Simulation summary

Al2CuNi (space group Imm2, no. 44) by MS-PBEl => density of states within about 0.2 eV of the Fermi level 0.381 states/eV per atom, mean Fermi velocity 6.732 10⁵ m/s
La3LuMg4 (space group P4/mmm, no. 123), +1.5% biaxial strain in the (001) plane by r2SCAN+D4 => volume 30 Å³/atom
Co5Ru (space group Cmmm, no. 65) by r²SCAN => bulk modulus 215 GPa
Al4Co5 (space group I4/mmm, no. 139) by optB88-vdW (remark: doubtful: it includes the strain energy of another functional's geometry) => formation energy -0.3 eV/atom
Br2Cu2I2Zn (space group P1, no. 1) by PBEsol => bulk modulus 25 GPa
PbSrPBr (space group R3m), on the lattice of BaSrPBr by PBEsol => bulk modulus 14 GPa
Ge2Mg (space group P6/mmm, no. 191) by r²SCAN => density of states within about 0.2 eV of the Fermi level 0.377 states/eV per atom, mean Fermi velocity 11.84 10⁵ m/s, energy relative to the R-3m structure 199.6 meV/atom
Ni6SiV (space group P4/mmm, no. 123), +1.6% uniaxial strain along [100] by r²SCAN => lattice constant c 6.915 Å, density 8.358 g/cm³, mean distance to the nearest neighbour 2.451 Å, shortest distance from Si to its first shell of neighbours 2.445 Å, longest distance from Si to its first shell of neighbours 2.489 Å, mean transverse strain -0.545 %
Ta3Rh5 (space group Cmmm), -2.4% biaxial strain in the (010) plane by r²SCAN => theoretical band gap 0.0 eV
GaPdPt2Sc4 (space group R-3m, no. 166), -1.5% uniaxial strain along [0001] by PBEsol => volume 17 Å³/atom
HfNb3Pt4Si4 (space group Pm, no. 6) by PET-OMat-S (machine-learned potential) => shear modulus (Hill average) 88.90 GPa, Young's modulus (Hill average) 233.5 GPa, Poisson's ratio (Hill average) 0.313, longitudinal speed of sound in a polycrystal 5.225 km/s, transverse speed of sound in a polycrystal 2.724 km/s, elastic Debye temperature 363.2 K
O6Si2Ti (space group C2, no. 5), +5.4% shear strain between [001] and [010] by rSCAN (remark: doubtful) => hole mass (harmonic mean over directions) 2.281 m_e
Ga5Al2P3Sb4 (space group R3m) by PET-OMat-S (machine-learned potential) => formation energy -0.2 eV/atom
CaCl6Ti (space group R-3, no. 148) by SCAN+rVV10 => volume 24 Å³/atom
CoMn2Ni2Pt (space group P4mm, no. 99) by PET-OMat-S (machine-learned potential) => shear modulus (Hill average) 44.67 GPa, Young's modulus (Hill average) 124.2 GPa, elastic constant C11 215.8 GPa, elastic constant C12 171.3 GPa, elastic constant C13 183.3 GPa, elastic constant C33 188.2 GPa
CuBC4N4 (space group P-43m), +2% biaxial strain in the (110) plane, other dimensions held by B3LYP (remark: doubtful: the step to a band edge, which was taken from another method's bands, may not hold here) => theoretical smallest direct gap 5.213 eV
CH3N3O2S (space group P-1) by HSE06+D3 => theoretical smallest direct gap 5.849 eV
Pb8S5SeTe2 (space group P2/m, no. 10) by PET-MAD-S 1.6 (machine-learned potential) => lowest optical phonon at the zone centre (negative if imaginary) -47.15 cm⁻¹
In2PbZnCl6 (space group R-3), on the lattice of In2PbMnCl6 by r²SCAN => mean distance to the nearest neighbour 2.650 Å, mean distance from the Zn site to its 6 nearest neighbours 2.478 Å
BiKO6Ru2 (space group P4/mmm, no. 123) by PBEsol => lowest optical phonon at the zone centre (negative if imaginary) -49.30 cm⁻¹
full-Heusler Co2GaZr (space group Fm-3m, no. 225) by r²SCAN => formation energy -0.4 eV/atom
O9Pb3Ti2Zr (space group P4/mmm, no. 123) by PBEsol => formation energy -2.4 eV/atom
C2W (space group R-3m, no. 166), on the lattice of WB2 by LDA => density of states within about 0.2 eV of the Fermi level 0.310 states/eV per atom, mean Fermi velocity 7.920 10⁵ m/s
MoN3TaW (space group R3, no. 146), +0.75% uniaxial strain along [0001] by r²SCAN => lattice constant a 4.960 Å, lattice constant c 17.48 Å, density 13.45 g/cm³, mean distance to the nearest neighbour 2.190 Å, shortest distance from N to its first shell of neighbours 2.184 Å, longest distance from N to its first shell of neighbours 2.225 Å
Fe5Pt4 (space group I4/mmm, no. 139), no spin by TM (remark: doubtful: it includes the strain energy of another functional's geometry) => energy relative to the ferromagnetic start 454.1 meV per Fe atom
wolframite-type gallium orthotantalate, -1% biaxial strain in the (010) plane by PBEsol => theoretical smallest direct gap 3.735 eV
urea phase IV (CH4N2O) by r2SCAN+D3(BJ) => lowest optical phonon at the zone centre (negative if imaginary) 91.75 cm⁻¹
Cu2HgS2SeSnTe (space group Cm, no. 8) by r²SCAN => formation energy -0.3 eV/atom
Mo2PtSe4Te2 (space group P-6m2, no. 187) by rev-vdW-DF2 => density of states within about 0.2 eV of the Fermi level 0.252 states/eV per atom
Ta2Ni2Au (space group P4/mbm) by SevenNet-l3i5 (machine-learned potential) => bulk modulus 210 GPa
Li2O (space group Pnma) by AM05 (remark: doubtful) => hole mass (harmonic mean over directions) 1.520 m_e
Al7Cu4NiRh2 (space group C2/m, no. 12), on the lattice of Ru4Rh2NiAl7 by SOGGA => density of states within about 0.4 eV of the Fermi level 0.295 states/eV per atom